First-principles data

formula  functional  ΔE$_f$ [eV/atom]
cubic tin monophosphide  r2SCAN  0.00